Crystal, Space group, Case, Theory, Remark, Result
cubic diamond (C), -, "complex formed by B on a lattice site and a C interstitial (B_C–C_i), charge 0, spin 1/2, about Cs symmetry, nucleus: C with 4 C at 1.35 to 1.54 Å, 1.35 Å from the atom with the most spin", HSE06, -, ¹³C hyperfine tensor eigenvalue with the smallest absolute value -20.7 MHz; ¹³C hyperfine tensor eigenvalue with the second-largest absolute value -25.1 MHz; ¹³C hyperfine tensor eigenvalue with the largest absolute value -28.8 MHz; core contribution to A_iso(¹³C) 3.51 MHz
anatase TiO2/SiO2 (001) superlattice, -, "2:1 layering, zero stress, C2/c, ideal-anatase axes labelled a ≤ b, monodomain at 0 K, strain held fixed", r²SCAN+rVV10 with PBEsol's Born charges and ε∞, this method missed its lab check, avg. static dielectric constant κ 17.0; out-of-plane static dielectric constant 13.0; static dielectric constant ε0 in the a direction 18.9; static dielectric constant along b 18.9; static dielectric constant along c 13.1
4H-SiC, P63mc, "Cr migration by the interstitial mechanism, path: the lowest for long-range travel within one plane, charge +1", PBEsol, a change of spin could lower the barrier; the supercell may bias an open shell's anisotropy; not checked against measurements, "strain derivative of the migration barrier for biaxial strain in the (001) plane (tensile positive) 20 meV/%; lower limit over orientations of the slope of hopping barrier versus tensile strain, uniaxial loading along [100] -71 meV/%; maximum strain derivative of the migration barrier over orientations, uniaxial stress along [100] (tensile strain positive) 57 meV/%"
product complex of the gas-phase abstraction Sb(N(CH3)2)3 + O → Sb(CH3NCH2)(N(CH3)2)2 + OH, -, triplet multiplicity, ωB97M-V//ωB97X-D3(BJ), not checked against measurements, ΔH(298 K) relative to separated reactants -215.4 kJ mol⁻¹
baddeleyite (ZrO2), -, "substitutional Ag impurity at the Zr site (Ag_Zr), charge -2, spin 1/2, about C1 symmetry, nucleus: O with 2 Zr at 1.97 to 2.09 Å and 1 Ag at 2.08 Å, 2.08 Å from the atom with the most spin", DD-PBE0 on HSE06 geometries, -, ¹⁷O hyperfine coupling (Axx + Ayy + Azz)/3 -53.5 MHz; electron–nuclear dipolar coupling constant T for ¹⁷O (A∥ = A_iso + 2T) -17.7 MHz; ¹⁷O nuclear quadrupole coupling e²Qq/h -3.13 MHz; site spin magnetisation (Voronoi-cell integration) 0.106 electrons
surface reaction WOCl4(a) → WOCl3(a) + Cl(a) on the Si termination of tetragonal WSi2(112) in the presence of 6.4 preadsorbed Cl atoms per nm², -, surface cell area 1.24 nm², rev-vdW-DF2, "this method missed its lab check on clean surfaces' barriers; the surface itself rearranges; the layer has a lower arrangement that the search missed; may include a further rebuilding of the surface; only an estimate, as no saddle converged", energy barrier for the surface reaction from the adsorbed initial state 0.70 eV
rock-salt MgO with 1 Sc for Mg and 1 N for O in 16 formula units, -, "lowest arrangement found, stress-free, space group I4mm, pseudocubic axes a ≤ b ≤ c", LDA, the same calculation in r2SCAN+rVV10 missed its lab check, soft phonon frequency for polarization along a 396 1/cm; soft-mode frequency (E ∥ b) 396 1/cm; wavenumber of the soft transverse optical phonon polarised along c 370 1/cm; Δε_soft/ε_ion along a 0.47; fraction of the b-axis ionic permittivity due to the soft mode 0.47; fraction of the c-axis ionic permittivity due to the soft mode 0.23
"Si(CH3)F2–OSiH3 + HF2⁻(aq) (Si–O cleavage, low-k SiCOH cluster model)", -, "associative pathway, 3 additional explicit waters, etchant concentration 1 mol/L", ωB97M-V/SMD//B3LYP-D4, this method missed its lab check, ΔEel(separated reactants → reactant complex) -27.6 kJ mol⁻¹; TS1 electronic energy relative to the free reactants (Si-F bond forms) -24.3 kJ mol⁻¹; electronic energy of intermediate 1 (adduct) referenced to the infinitely separated reactants -47.2 kJ mol⁻¹; electronic energy change on forming the second intermediate (an adduct) from the isolated reactants -22.7 kJ mol⁻¹; electronic energy of the product complex relative to the isolated reactants -61.1 kJ mol⁻¹